[r2SCAN on HSE06 geometries] wurtzite aluminium nitride, Au substituting for Al, charge +1, spin 3/2, about C3v symmetry, nucleus: Al with 4 N at 1.88 to 1.89 Å, 3.14 Å from the atom with the most spin, mean of 3 alike: ²⁷Al C_Q = 3.41 MHz, net unpaired spin inside the atomic Voronoi polyhedron = 0.004 electrons
[DFT-HSE06] alpha-aluminium oxide, complex of Si substituting for Al and Ca substituting for Al, charge +1, spin 1/2, about C1 symmetry, nucleus: Al with 6 O at 1.85 to 1.99 Å, 1.87 Å from the atom with the most spin: ²⁷Al C_Q = -1.34 MHz, quadrupolar asymmetry parameter η_Q = 0.70, net unpaired spin inside the atomic Voronoi polyhedron = -0.004 electrons, site-projected net spin of s character (PAW sphere) = -0.001 electrons, l = 1 component of the spin population in the atom's PAW sphere = -0.003 electrons, atomic d spin population ρ_d (PAW sphere) = -0.001 electrons